DFT results

| formula | space group | method | remark | result |
|---|---|---|---|---|
| Au5SrBa4 | P4/mmm | PET-MAD-S 1.6 (machine-learned potential) | - | Hill shear modulus 18.93 GPa; modulus of elasticity (Hill average) 49.35 GPa; C11 68.38 GPa; C12 27.34 GPa; C13 29.41 GPa; C33 67.97 GPa |
| Hg3ZnCd6Se2Te8 | Pm | PET-MAD-S 1.6 (machine-learned potential) | - | Hill shear modulus 13.59 GPa; modulus of elasticity (Hill average) 36.67 GPa; maximum zone-centre phonon frequency ω_max of the modelled cell 182.0 1/cm; ΔE_mix vs. R3m Cd3Hg2SeTe4 and R3m Cd3Zn2SeTe4 0.059 meV per atom; ν_VRH 0.349; longitudinal acoustic velocity (polycrystalline average) 3.055 km s⁻¹ |
| GaB3P4 | Amm2 | PET-MAD-S 1.6 (machine-learned potential) | - | Hill shear modulus 81.85 GPa; modulus of elasticity (Hill average) 202.6 GPa; maximum zone-centre phonon frequency ω_max of the modelled cell 788.0 1/cm; ΔE_mix vs. P42/mnm GaP and P42/mnm BP 189.5 meV per atom; ν_VRH 0.237; hardness (Vickers, empirical estimate) 12.36 GPa |
| La6PdPt3Ge4 | C2 | PET-MAD-S 1.6 (machine-learned potential) | - | Hill shear modulus 22.42 GPa; modulus of elasticity (Hill average) 59.73 GPa; maximum zone-centre phonon frequency ω_max of the modelled cell 202.0 1/cm; ΔE_mix vs. Immm La3Pd2Ge2 and Immm La3Pt2Ge2 0.501 meV per atom; ν_VRH 0.332; longitudinal acoustic velocity (polycrystalline average) 3.239 km s⁻¹ |
| BeGeSb2 | I-42d | PET-OMat-S (machine-learned potential) | - | Hill shear modulus 32.71 GPa; modulus of elasticity (Hill average) 81.09 GPa; C11 82.39 GPa; C12 38.49 GPa; C13 35.38 GPa; C33 83.69 GPa |
| Zn4Ni2ScY5 | C2/m | MACE-MPA-0 (machine-learned potential) | - | Hill shear modulus 31.92 GPa; modulus of elasticity (Hill average) 82.26 GPa; maximum zone-centre phonon frequency ω_max of the modelled cell 170.4 1/cm; ν_VRH 0.289; longitudinal acoustic velocity (polycrystalline average) 4.333 km s⁻¹; transverse wave speed c_T in a polycrystalline solid 2.362 km s⁻¹ |
| Mg4Pb4Te3SSe4 | P1 | SevenNet-l3i5 (machine-learned potential) | - | Hill shear modulus 18.63 GPa; modulus of elasticity (Hill average) 48.84 GPa; maximum zone-centre phonon frequency ω_max of the modelled cell 228.1 1/cm; ΔE_mix vs. C2/m MgPbSSe and C2/m MgPbTeSe 1.124 meV per atom; ν_VRH 0.311; longitudinal acoustic velocity (polycrystalline average) 3.277 km s⁻¹ |
| Zn3SSeTe | Imm2 | PET-OMAD-S (machine-learned potential) | - | Hill shear modulus 26.46 GPa; modulus of elasticity (Hill average) 69.28 GPa; ν_VRH 0.309; longitudinal acoustic velocity (polycrystalline average) 4.283 km s⁻¹; transverse wave speed c_T in a polycrystalline solid 2.251 km s⁻¹; Debye temperature from elastic constants 263.4 K |
| InAgSeTe | Cc | PET-MAD-S 1.6 (machine-learned potential) | - | Hill shear modulus 12.11 GPa; modulus of elasticity (Hill average) 33.20 GPa; ν_VRH 0.371; longitudinal acoustic velocity (polycrystalline average) 3.199 km s⁻¹; transverse wave speed c_T in a polycrystalline solid 1.448 km s⁻¹; Debye temperature from elastic constants 155.0 K |
| AlGaS3 | Cc | PBEsol | - | Hill shear modulus 18.48 GPa; modulus of elasticity (Hill average) 46.14 GPa; maximum zone-centre phonon frequency ω_max of the modelled cell 505.1 1/cm; ΔE_mix vs. I41md Ga2S3 and I41md Al2S3 2.409 meV per atom; ν_VRH 0.248; longitudinal acoustic velocity (polycrystalline average) 4.541 km s⁻¹ |
| PbSnRu | Ima2 | SevenNet-l3i5 (machine-learned potential) | - | Hill shear modulus 21.14 GPa; modulus of elasticity (Hill average) 58.84 GPa; maximum zone-centre phonon frequency ω_max of the modelled cell 174.4 1/cm; ΔE_mix vs. I4/mcm RuSn2 and I4/mcm RuPb2 0.451 meV per atom; ν_VRH 0.391; longitudinal acoustic velocity (polycrystalline average) 3.285 km s⁻¹ |
| Ti2CaN3 | Immm | PET-MAD-S 1.6 (machine-learned potential) | - | Hill shear modulus 93.56 GPa; modulus of elasticity (Hill average) 234.9 GPa; ν_VRH 0.255; longitudinal acoustic velocity (polycrystalline average) 8.258 km s⁻¹; transverse wave speed c_T in a polycrystalline solid 4.734 km s⁻¹; Debye temperature from elastic constants 688.0 K |
| HfZrCN | I-4m2 | PET-OMat-S (machine-learned potential) | - | Hill shear modulus 167.0 GPa; modulus of elasticity (Hill average) 406.4 GPa; C11 501.4 GPa; C12 109.3 GPa; C13 105.6 GPa; C33 509.1 GPa |
| PdTiP | Pnma | SevenNet-l3i5 (machine-learned potential) | - | Hill shear modulus 27.64 GPa; modulus of elasticity (Hill average) 78.00 GPa; ν_VRH 0.411; longitudinal acoustic velocity (polycrystalline average) 5.108 km s⁻¹; transverse wave speed c_T in a polycrystalline solid 1.985 km s⁻¹; Debye temperature from elastic constants 274.0 K |
| AlHf2C MAX phase | P63/mmc | PET-MAD-S 1.6 (machine-learned potential) | - | Hill shear modulus 112.9 GPa; modulus of elasticity (Hill average) 263.9 GPa; C11 291.4 GPa; C12 49.65 GPa; C13 65.91 GPa; C33 250.2 GPa |
| Ag3Rb2CsSb2 | R-3m | PET-MAD-S 1.6 (machine-learned potential) | - | Hill shear modulus 8.29 GPa; modulus of elasticity (Hill average) 21.56 GPa; C11 27.66 GPa; C12 12.09 GPa; C13 12.80 GPa; C33 32.23 GPa |
| Zn7Pt | Fm-3m | PET-OMAD-S (machine-learned potential) | - | Hill shear modulus 23.36 GPa; modulus of elasticity (Hill average) 65.49 GPa; C11 128.9 GPa; C12 101.8 GPa; C44 33.62 GPa; ν_VRH 0.402 |
| Cs2KRbTe6 | Cm | PET-OMAD-S (machine-learned potential) | - | Hill shear modulus 8.16 GPa; modulus of elasticity (Hill average) 20.96 GPa; maximum zone-centre phonon frequency ω_max of the modelled cell 155.5 1/cm; ΔE_mix vs. Cmc21 CsRbTe3 and Cmc21 CsKTe3 0.460 meV per atom; ν_VRH 0.284; longitudinal acoustic velocity (polycrystalline average) 2.384 km s⁻¹ |
| Ta2MgS4 | Pnnm | PET-MAD-S 1.6+D3(BJ) (machine-learned potential) | - | Hill shear modulus 60.27 GPa; modulus of elasticity (Hill average) 148.4 GPa; ν_VRH 0.231; longitudinal acoustic velocity (polycrystalline average) 5.000 km s⁻¹; transverse wave speed c_T in a polycrystalline solid 2.957 km s⁻¹; Debye temperature from elastic constants 374.2 K |
| Mn2GeI6 | P-31m | rVV10 | not the ground state | Hill shear modulus 10.34 GPa; modulus of elasticity (Hill average) 26.61 GPa; C11 46.37 GPa; C12 15.48 GPa; C13 10.94 GPa; C33 27.68 GPa |
| NbTaNaKO6 | Pmmm | SevenNet-0 (machine-learned potential) | - | Hill shear modulus 100.3 GPa; modulus of elasticity (Hill average) 253.9 GPa; maximum zone-centre phonon frequency ω_max of the modelled cell 861.5 1/cm; ν_VRH 0.266; longitudinal acoustic velocity (polycrystalline average) 7.545 km s⁻¹; transverse wave speed c_T in a polycrystalline solid 4.262 km s⁻¹ |
| NiRuSc2 | Fm-3m | PET-OMat-S (machine-learned potential) | - | Hill shear modulus 51.41 GPa; modulus of elasticity (Hill average) 135.4 GPa; C11 185.4 GPa; C12 91.74 GPa; C44 54.70 GPa; ν_VRH 0.317 |
| SnLa2Se5 | Pbam | MACE-MPA-0 (machine-learned potential) | - | Hill shear modulus 24.25 GPa; modulus of elasticity (Hill average) 63.95 GPa; ν_VRH 0.319; longitudinal acoustic velocity (polycrystalline average) 3.792 km s⁻¹; transverse wave speed c_T in a polycrystalline solid 1.956 km s⁻¹; Debye temperature from elastic constants 220.3 K |
| Na4K2Cs2TeSe3 | Pm | MACE-MPA-0 (machine-learned potential) | - | Hill shear modulus 9.38 GPa; modulus of elasticity (Hill average) 24.17 GPa; maximum zone-centre phonon frequency ω_max of the modelled cell 191.3 1/cm; ΔE_mix vs. P21/m CsKNa2Te2 and P21/m CsKNa2Se2 9.941 meV per atom; ν_VRH 0.288; longitudinal acoustic velocity (polycrystalline average) 3.101 km s⁻¹ |